Calculated properties

amorphous In-Ga-Zn-O (In:Ga:Zn = 1:3:6), O atom (bonded to 4 Zn; 3.60 Å from the defect) at an O vacancy (charge +2; the missing O was bonded to 1 Ga and 3 Zn; nearest metals Zn at 2.0 Å, Zn at 2.1 Å, Zn at 2.1 Å, Ga at 2.5 Å and Zn at 3.2 Å)
functional: DFT (r2SCAN)
remark: not checked against measurements; a learned potential made the glass; without the cell's charged background, about 0.2 eV higher per unit of positive charge; with the core hole its sign may differ
initial-state O 1s binding-energy shift (relative to its element's mean in the defect-free film): 0.34 eV
initial-state O 1s binding-energy shift (relative to the same atom without the defect): -0.12 eV

non-crystalline In<sub>2</sub>O<sub>3</sub>, O atom (bonded to 3 In; 3.58 Å from the defect) at an O vacancy with one H 2.8 Å away (charge -1; as H on metal; the missing O was bonded to 4 In; the metals nearest to the vacant site are In at 1.8 Å, In at 2.1 Å, In at 2.1 Å, In at 2.6 Å and In at 3.7 Å)
functional: DFT (r2SCAN)
remark: not checked against measurements; a learned potential made the glass; it may ionize in a larger cell; metals trap two of the electrons, and in HSE06 such forms are almost never as stable as charge +1; without the cell's charged background, about 0.2 eV higher per unit of positive charge; with the core hole its sign may differ
initial-state O 1s binding-energy shift (relative to its element's mean in the defect-free film): -0.20 eV
initial-state O 1s binding-energy shift (relative to the same atom without the defect): -0.10 eV

amorphous In-Ga-Zn oxide (In:Ga:Zn = 2:3:1), O atom (bonded to 1 In and 2 Ga; 3.92 Å from the defect) (the higher in shift of 2 such) at interstitial H (charge -1; as a hydroxyl; nearest metals Zn at 2.3 Å, Ga at 2.5 Å, In at 2.7 Å, In at 3.0 Å and Ga at 3.1 Å)
functional: DFT (r2SCAN)
remark: not checked against measurements; a learned potential made the glass; it may ionize in a larger cell; metals trap two of the electrons, and in HSE06 such forms are almost never as stable as charge +1; includes a lasting rearrangement of the glass; without the cell's charged background, about 0.2 eV higher per unit of positive charge; with the core hole its sign may differ
initial-state O 1s binding-energy shift (relative to its element's mean in the defect-free film): 0.20 eV
initial-state O 1s binding-energy shift (relative to the same atom without the defect): 0.13 eV

amorphous In-Ga oxide (In:Ga = 1:2), O vacancy holding two H (charge 0)
functional: DFT (r2SCAN)
remark: not checked against measurements; a learned potential made the glass; with the core hole its sign may differ; some sites include a lasting rearrangement of the glass
initial-state O 1s binding-energy shift (averaged over the O within 4 Å of the defect, relative to the same atoms without it, mean over 8 sites): -0.06 eV
initial-state O 1s binding-energy shift (averaged over the O within 4 Å of the defect, relative to the same atoms without it, lowest of 8 sites): -0.21 eV
initial-state O 1s binding-energy shift (averaged over the O within 4 Å of the defect, relative to the same atoms without it, highest of 8 sites): 0.04 eV
scatter (1σ) of the initial-state O 1s binding-energy shift (among 8 sites, each averaged over the O within 4 Å of the defect, relative to the same atoms without it): 0.09 eV

amorphous Ga-Zn oxide (Ga:Zn = 1:5), O atom (bonded to 4 Zn; 3.80 Å from the defect) at interstitial H (charge +1; as a hydroxyl; nearest metals Zn at 2.4 Å, Zn at 2.4 Å, Zn at 2.5 Å, Zn at 2.6 Å and Zn at 2.8 Å)
functional: DFT (r2SCAN)
remark: not checked against measurements; a learned potential made the glass; includes a lasting rearrangement of the glass; without the cell's charged background, about 0.2 eV higher per unit of positive charge; with the core hole its sign may differ
initial-state O 1s binding-energy shift (relative to its element's mean in the defect-free film): 0.52 eV
initial-state O 1s binding-energy shift (relative to the same atom without the defect): 0.19 eV

amorphous In-Ga-Zn oxide (In:Ga:Zn = 5:1:3), O atom (bonded to 4 In; 3.17 Å from the defect) at interstitial H (charge -1; as a hydroxyl; nearest metals In at 2.5 Å, In at 2.6 Å, In at 2.6 Å, Ga at 2.7 Å and Zn at 3.0 Å)
functional: DFT (r2SCAN)
remark: not checked against measurements; a learned potential made the glass; it may ionize in a larger cell; metals trap two of the electrons, and in HSE06 such forms are almost never as stable as charge +1; without the cell's charged background, about 0.2 eV higher per unit of positive charge; with the core hole its sign may differ
initial-state O 1s binding-energy shift (relative to its element's mean in the defect-free film): 0.10 eV
initial-state O 1s binding-energy shift (relative to the same atom without the defect): 0.18 eV

a-InZnO (In:Zn = 1:3), O atom (bonded to 1 In and 3 Zn; 2.84 Å from the defect) at an O vacancy (charge +2; the missing O was bonded to 2 In and 2 Zn; nearest metals In at 2.4 Å, In at 2.5 Å, Zn at 2.5 Å, Zn at 2.9 Å and Zn at 2.9 Å)
functional: DFT (r2SCAN)
remark: not checked against measurements; a learned potential made the glass; without the cell's charged background, about 0.2 eV higher per unit of positive charge; with the core hole its sign may differ
initial-state O 1s binding-energy shift (relative to its element's mean in the defect-free film): -0.08 eV
initial-state O 1s binding-energy shift (relative to the same atom without the defect): 0.14 eV

amorphous In-Ga-Zn-O (In:Ga:Zn = 1:4:1), O atom (bonded to 1 In and 2 Ga; 3.86 Å from the defect) at interstitial H (charge -1; as H on metal; nearest metals Ga at 1.8 Å, In at 1.9 Å, Ga at 2.8 Å, Ga at 3.0 Å and Zn at 3.2 Å)
functional: DFT (r2SCAN)
remark: not checked against measurements; a learned potential made the glass; usually not the lowest form at this charge; without the cell's charged background, about 0.2 eV higher per unit of positive charge; with the core hole its sign may differ
initial-state O 1s binding-energy shift (relative to its element's mean in the defect-free film): -0.29 eV
initial-state O 1s binding-energy shift (relative to the same atom without the defect): -0.09 eV

a-InZnO (In:Zn = 1:1), O atom (neighbours Zn at 1.95 Å (which has 4 O), In at 2.10 Å (6 O), In at 2.12 Å (6 O), Zn at 2.34 Å (5 O)), quenched sample no. 5, free of defects
functional: DFT (r2SCAN)
remark: not checked against measurements; a learned potential made the glass
initial-state O 1s binding-energy shift (relative to its element's mean in the defect-free film): -0.11 eV

a-InGaO (In:Ga = 1:1), O atom (bonded to 2 In and 2 Ga; to 1 In and 2 Ga without the defect; 3.56 Å from the defect) at an O vacancy holding one H (charge -1; as H on metal; the missing O was bonded to 3 In and 1 Ga; nearest metals Ga at 1.9 Å, In at 2.4 Å, In at 2.6 Å, In at 2.7 Å and In at 3.1 Å)
functional: DFT (r2SCAN)
remark: not checked against measurements; a learned potential made the glass; it may ionize in a larger cell; metals trap two of the electrons, and in HSE06 such forms are almost never as stable as charge +1; includes a lasting rearrangement of the glass; without the cell's charged background, about 0.2 eV higher per unit of positive charge; with the core hole its sign may differ
initial-state O 1s binding-energy shift (relative to its element's mean in the defect-free film): 0.74 eV
initial-state O 1s binding-energy shift (relative to the same atom without the defect): 0.73 eV

a-InGaO (In:Ga = 1:5), O atom (bonded to 3 Ga; 3.39 Å from the defect) at interstitial H (charge +1; as a hydroxyl; nearest metals Ga at 2.4 Å, Ga at 2.5 Å, Ga at 2.6 Å, Ga at 2.8 Å and Ga at 3.1 Å)
functional: DFT (r2SCAN)
remark: not checked against measurements; a learned potential made the glass; includes a lasting rearrangement of the glass; without the cell's charged background, about 0.2 eV higher per unit of positive charge; with the core hole its sign may differ
initial-state O 1s binding-energy shift (relative to its element's mean in the defect-free film): -0.01 eV
initial-state O 1s binding-energy shift (relative to the same atom without the defect): -0.33 eV

amorphous In-Ga-Zn-O (In:Ga:Zn = 4:2:3), O atom (bonded to 2 In and 1 Zn; 2.38 Å from the defect) at an O vacancy with one H 3.5 Å away (charge -1; as H on metal; the missing O was bonded to 3 In and 1 Zn; the metals nearest to the vacant site are In at 1.9 Å, In at 2.2 Å, In at 2.2 Å, In at 2.4 Å and Zn at 2.9 Å)
functional: DFT (r2SCAN)
remark: not checked against measurements; a learned potential made the glass; it may ionize in a larger cell; metals trap two of the electrons, and in HSE06 such forms are almost never as stable as charge +1; without the cell's charged background, about 0.2 eV higher per unit of positive charge; with the core hole its sign may differ
initial-state O 1s binding-energy shift (relative to its element's mean in the defect-free film): -0.14 eV
initial-state O 1s binding-energy shift (relative to the same atom without the defect): 0.41 eV

a-InGaO (In:Ga = 2:1), O atom (bonded to 3 In and 1 Ga; 3.76 Å from the defect) at an O vacancy holding one H (charge -1; as H on metal; the missing O was bonded to 2 In and 1 Ga; nearest metals Ga at 1.9 Å, In at 2.1 Å, In at 2.3 Å, In at 3.2 Å and Ga at 3.3 Å)
functional: DFT (r2SCAN)
remark: not checked against measurements; a learned potential made the glass; metals trap two of the electrons, and in HSE06 such forms are almost never as stable as charge +1; without the cell's charged background, about 0.2 eV higher per unit of positive charge; with the core hole its sign may differ
initial-state O 1s binding-energy shift (relative to its element's mean in the defect-free film): -0.12 eV
initial-state O 1s binding-energy shift (relative to the same atom without the defect): -0.45 eV

a-GaZnO (Ga:Zn = 1:2), O atom (bonded to 2 Ga and 1 Zn; 2.85 Å from the defect) at an O vacancy (charge 0; the missing O was bonded to 3 Ga; nearest metals Ga at 1.4 Å, Ga at 1.7 Å, Ga at 2.4 Å, Zn at 3.4 Å and Zn at 3.7 Å)
functional: DFT (r2SCAN)
remark: not checked against measurements; a learned potential made the glass; includes a lasting rearrangement of the glass; with the core hole its sign may differ
initial-state O 1s binding-energy shift (relative to its element's mean in the defect-free film): -0.07 eV
initial-state O 1s binding-energy shift (relative to the same atom without the defect): -0.04 eV

amorphous In-Ga-Zn-O (In:Ga:Zn = 3:2:1), O atom (bonded to 2 In and 1 Ga; 3.58 Å from the defect) at an O vacancy (charge 0; the missing O was bonded to 1 In and 2 Ga; nearest metals Ga at 1.5 Å, Ga at 1.7 Å, In at 2.7 Å, Ga at 3.3 Å and Zn at 3.6 Å)
functional: DFT (r2SCAN)
remark: not checked against measurements; a learned potential made the glass; with the core hole its sign may differ
initial-state O 1s binding-energy shift (relative to its element's mean in the defect-free film): -0.03 eV
initial-state O 1s binding-energy shift (relative to the same atom without the defect): -0.10 eV

a-GaZnO (Ga:Zn = 1:1), O atom (bonded to 2 Ga and 2 Zn; to 2 Ga and 1 Zn without the defect; 3.68 Å from the defect) at interstitial H (charge -1; as a hydroxyl; nearest metals Zn at 2.3 Å, Zn at 2.4 Å, Ga at 2.6 Å, Zn at 2.9 Å and Ga at 2.9 Å)
functional: DFT (r2SCAN)
remark: not checked against measurements; a learned potential made the glass; metals trap two of the electrons; includes a lasting rearrangement of the glass; without the cell's charged background, about 0.2 eV higher per unit of positive charge; with the core hole its sign may differ
initial-state O 1s binding-energy shift (relative to its element's mean in the defect-free film): 0.19 eV
initial-state O 1s binding-energy shift (relative to the same atom without the defect): 0.38 eV

a-GaZnO (Ga:Zn = 2:1), O atom (bonded to 2 Ga and 1 Zn; 2.71 Å from the defect) at an O vacancy (charge 0; the missing O was bonded to 3 Ga; nearest metals Ga at 1.3 Å, Ga at 1.8 Å, Ga at 2.9 Å, Zn at 3.4 Å and Ga at 3.5 Å)
functional: DFT (r2SCAN)
remark: not checked against measurements; a learned potential made the glass; includes a lasting rearrangement of the glass; with the core hole its sign may differ
initial-state O 1s binding-energy shift (relative to its element's mean in the defect-free film): -0.56 eV
initial-state O 1s binding-energy shift (relative to the same atom without the defect): -0.04 eV

amorphous In-Ga-Zn-O (In:Ga:Zn = 1:1:4), O atom (neighbours Zn at 1.96 Å (which has 4 O), In at 2.09 Å (4 O), In at 2.12 Å (4 O), Zn at 2.45 Å (4 O); 2.56 Å from the defect) at an O vacancy holding one H (charge +1; as H on metal; the missing O was bonded to 1 In, 1 Ga and 2 Zn; nearest metals Ga at 1.8 Å, Zn at 2.0 Å, In at 2.5 Å, Zn at 2.6 Å and Ga at 3.2 Å)
functional: DFT (r2SCAN)
remark: not checked against measurements; a learned potential made the glass; without the cell's charged background, about 0.2 eV higher per unit of positive charge; with the core hole its sign may differ
initial-state O 1s binding-energy shift (relative to its element's mean in the defect-free film): 1.22 eV
initial-state O 1s binding-energy shift (relative to the same atom without the defect): 0.42 eV

amorphous In-Ga-Zn-O (In:Ga:Zn = 1:2:1), O atom (bonded to 1 In, 2 Ga and 1 Zn; to 1 In, 1 Ga and 1 Zn without the defect; 2.60 Å from the defect) at interstitial H (charge -1; as H on metal; nearest metals Ga at 1.6 Å, Ga at 1.8 Å, Ga at 2.8 Å, In at 3.0 Å and Ga at 3.2 Å)
functional: DFT (r2SCAN)
remark: not checked against measurements; a learned potential made the glass; usually not the lowest form at this charge; without the cell's charged background, about 0.2 eV higher per unit of positive charge; with the core hole its sign may differ
initial-state O 1s binding-energy shift (relative to its element's mean in the defect-free film): -0.29 eV
initial-state O 1s binding-energy shift (relative to the same atom without the defect): -0.27 eV

a-GaZnO (Ga:Zn = 5:1), O atom (bonded to 3 Ga; 2.68 Å from the defect) at an O vacancy with one H 3.9 Å away (charge +1; as H on metal; the missing O was bonded to 3 Ga; the metals nearest to the vacant site are Ga at 1.8 Å, Ga at 2.1 Å, Ga at 2.4 Å, Ga at 2.9 Å and Ga at 3.2 Å)
functional: DFT (r2SCAN)
remark: not checked against measurements; a learned potential made the glass; without the cell's charged background, about 0.2 eV higher per unit of positive charge; with the core hole its sign may differ
initial-state O 1s binding-energy shift (relative to its element's mean in the defect-free film): 0.37 eV
initial-state O 1s binding-energy shift (relative to the same atom without the defect): -0.03 eV

amorphous In-Ga-Zn-O (In:Ga:Zn = 3:1:2), O atom (bonded to 3 In and 1 Zn; to 4 In and 1 Zn without the defect; 3.67 Å from the defect) at interstitial H (charge +1; as a hydroxyl; nearest metals Ga at 2.3 Å, In at 2.7 Å, In at 2.7 Å, In at 2.9 Å and In at 2.9 Å)
functional: DFT (r2SCAN)
remark: not checked against measurements; a learned potential made the glass; includes a lasting rearrangement of the glass; without the cell's charged background, about 0.2 eV higher per unit of positive charge; with the core hole its sign may differ
initial-state O 1s binding-energy shift (relative to its element's mean in the defect-free film): -0.43 eV
initial-state O 1s binding-energy shift (relative to the same atom without the defect): -0.09 eV

a-InZnO (In:Zn = 1:2), O atom (bonded to 1 In and 3 Zn; 3.30 Å from the defect) at an O vacancy (charge +2; the missing O was bonded to 2 In and 2 Zn; nearest metals Zn at 1.9 Å, In at 1.9 Å, Zn at 2.0 Å, In at 2.5 Å and Zn at 3.0 Å)
functional: DFT (r2SCAN)
remark: not checked against measurements; a learned potential made the glass; without the cell's charged background, about 0.2 eV higher per unit of positive charge; with the core hole its sign may differ
initial-state O 1s binding-energy shift (relative to its element's mean in the defect-free film): 0.31 eV
initial-state O 1s binding-energy shift (relative to the same atom without the defect): -0.02 eV

a-InZnO (In:Zn = 5:1), O atom (neighbours In at 2.11 Å (which has 5 O), In at 2.12 Å (5 O), In at 2.23 Å (6 O), In at 2.27 Å (6 O); 3.8 Å from the defect) at an O vacancy (charge +2; the missing O was bonded to 3 In; nearest metals In at 1.9 Å, In at 2.1 Å, In at 3.0 Å, In at 3.6 Å and In at 3.7 Å)
functional: DFT (r2SCAN)
remark: not checked against measurements; a learned potential made the glass; includes a lasting rearrangement of the glass; without the cell's charged background, about 0.2 eV higher per unit of positive charge; with the core hole its sign may differ
initial-state O 1s binding-energy shift (relative to its element's mean in the defect-free film): -0.06 eV
initial-state O 1s binding-energy shift (relative to the same atom without the defect): -0.59 eV

a-InZnO (In:Zn = 2:1), O atom (bonded to 2 In and 1 Zn; 2.98 Å from the defect) at an O vacancy holding one H (charge -1; as H on metal; the missing O was bonded to 4 In; nearest metals In at 1.7 Å, In at 2.4 Å, In at 2.5 Å, In at 2.5 Å and Zn at 2.8 Å)
functional: DFT (r2SCAN)
remark: not checked against measurements; a learned potential made the glass; it may ionize in a larger cell; metals trap two of the electrons, and in HSE06 such forms are almost never as stable as charge +1; includes a lasting rearrangement of the glass; without the cell's charged background, about 0.2 eV higher per unit of positive charge; with the core hole its sign may differ
initial-state O 1s binding-energy shift (relative to its element's mean in the defect-free film): 0.07 eV
initial-state O 1s binding-energy shift (relative to the same atom without the defect): 0.03 eV

amorphous In-Ga-Zn-O (In:Ga:Zn = 1:1:2), O atom (neighbours Zn at 1.87 Å (which has 3 O), Zn at 1.94 Å (4 O), Zn at 1.94 Å (5 O); 3.26 Å from the defect) at an O vacancy holding one H (charge -1; as H on metal; the missing O was bonded to 2 In and 2 Zn; nearest metals Zn at 1.7 Å, Zn at 2.0 Å, In at 2.1 Å, In at 2.1 Å and In at 3.1 Å)
functional: DFT (r2SCAN)
remark: not checked against measurements; a learned potential made the glass; it may ionize in a larger cell; metals trap two of the electrons, and in HSE06 such forms are almost never as stable as charge +1; without the cell's charged background, about 0.2 eV higher per unit of positive charge; with the core hole its sign may differ
initial-state O 1s binding-energy shift (relative to its element's mean in the defect-free film): -0.89 eV
initial-state O 1s binding-energy shift (relative to the same atom without the defect): -0.89 eV

amorphous Ga2O3, O atom (bonded to 3 Ga; 2.66 Å from the defect) (the higher in shift of 2 such) at an O vacancy holding one H (charge -1; as H on metal; the missing O was bonded to 3 Ga; nearest metals Ga at 1.5 Å, Ga at 1.8 Å, Ga at 2.2 Å, Ga at 3.3 Å and Ga at 3.4 Å)
functional: DFT (r2SCAN)
remark: not checked against measurements; a learned potential made the glass; metals trap two of the electrons; without the cell's charged background, about 0.2 eV higher per unit of positive charge; with the core hole its sign may differ
initial-state O 1s binding-energy shift (relative to its element's mean in the defect-free film): -0.01 eV
initial-state O 1s binding-energy shift (relative to the same atom without the defect): 0.07 eV

amorphous In-Ga-Zn-O (In:Ga:Zn = 5:1:6), O atom (bonded to 3 In and 1 Ga; 2.69 Å from the defect) at interstitial H (charge -1; as a hydroxyl; nearest metals Ga at 2.4 Å, In at 2.5 Å, Ga at 2.5 Å, Zn at 2.6 Å and Zn at 2.6 Å)
functional: DFT (r2SCAN)
remark: not checked against measurements; a learned potential made the glass; it may ionize in a larger cell; metals trap two of the electrons, and in HSE06 such forms are almost never as stable as charge +1; includes a lasting rearrangement of the glass; without the cell's charged background, about 0.2 eV higher per unit of positive charge; with the core hole its sign may differ
initial-state O 1s binding-energy shift (relative to its element's mean in the defect-free film): 0.20 eV
initial-state O 1s binding-energy shift (relative to the same atom without the defect): -0.32 eV

amorphous In-Ga-Zn-O (In:Ga:Zn = 3:1:1), O atom (bonded to 4 In; 3.41 Å from the defect) at an O vacancy holding one H (charge -1; as H on metal; the missing O was bonded to 4 In; nearest metals In at 2.1 Å, In at 2.1 Å, In at 2.5 Å, In at 2.6 Å and In at 2.8 Å)
functional: DFT (r2SCAN)
remark: not checked against measurements; a learned potential made the glass; it may ionize in a larger cell; metals trap two of the electrons, and in HSE06 such forms are almost never as stable as charge +1; without the cell's charged background, about 0.2 eV higher per unit of positive charge; with the core hole its sign may differ
initial-state O 1s binding-energy shift (relative to its element's mean in the defect-free film): 0.34 eV
initial-state O 1s binding-energy shift (relative to the same atom without the defect): 0.06 eV

amorphous In-Ga-Zn-O (In:Ga:Zn = 2:1:3), O atom (bonded to 2 In, 1 Ga and 1 Zn; 3.44 Å from the defect) at interstitial H (charge +1; as a hydroxyl; nearest metals In at 2.5 Å, In at 2.6 Å, Ga at 2.6 Å, Zn at 2.7 Å and In at 2.7 Å)
functional: DFT (r2SCAN)
remark: not checked against measurements; a learned potential made the glass; without the cell's charged background, about 0.2 eV higher per unit of positive charge; with the core hole its sign may differ
initial-state O 1s binding-energy shift (relative to its element's mean in the defect-free film): 0.12 eV
initial-state O 1s binding-energy shift (relative to the same atom without the defect): 0.11 eV

amorphous In-Ga-Zn-O (In:Ga:Zn = 10:1:1), O atom (bonded to 2 In and 1 Zn; 3.05 Å from the defect) at an O vacancy holding two H (charge +2; as one H on metal and a hydroxyl; the missing O was bonded to 3 In and 1 Ga; nearest metals Ga at 1.8 Å, In at 2.2 Å, In at 2.5 Å, In at 2.8 Å and In at 3.6 Å)
functional: DFT (r2SCAN)
remark: not checked against measurements; a learned potential made the glass; includes a lasting rearrangement of the glass; without the cell's charged background, about 0.2 eV higher per unit of positive charge; with the core hole its sign may differ
initial-state O 1s binding-energy shift (relative to its element's mean in the defect-free film): -0.03 eV
initial-state O 1s binding-energy shift (relative to the same atom without the defect): 0.09 eV

a-InZnO (In:Zn = 1:5), O atom (bonded to 4 Zn; 3.43 Å from the defect) at an O vacancy (charge 0; the missing O was bonded to 4 Zn; nearest metals Zn at 1.7 Å, Zn at 1.8 Å, Zn at 1.9 Å, Zn at 2.1 Å and Zn at 3.2 Å)
functional: DFT (r2SCAN)
remark: not checked against measurements; a learned potential made the glass; it may ionize in a larger cell; with the core hole its sign may differ
initial-state O 1s binding-energy shift (relative to its element's mean in the defect-free film): -0.17 eV
initial-state O 1s binding-energy shift (relative to the same atom without the defect): -0.01 eV

amorphous In-Ga-Zn-O (In:Ga:Zn = 4:1:1), O atom (bonded to 3 In; 2.77 Å from the defect) at an O vacancy with one H 2.6 Å away (charge -1; as H on metal; the missing O was bonded to 3 In and 1 Zn; the metals nearest to the vacant site are Ga at 1.7 Å, In at 1.7 Å, In at 2.5 Å, In at 2.9 Å and Zn at 3.2 Å)
functional: DFT (r2SCAN)
remark: not checked against measurements; a learned potential made the glass; metals trap two of the electrons, and in HSE06 such forms are almost never as stable as charge +1; without the cell's charged background, about 0.2 eV higher per unit of positive charge; with the core hole its sign may differ
initial-state O 1s binding-energy shift (relative to its element's mean in the defect-free film): -0.71 eV
initial-state O 1s binding-energy shift (relative to the same atom without the defect): -0.03 eV